[r²SCAN] ScFe2Ga (Pmma): formation energy = -0.3 eV/atom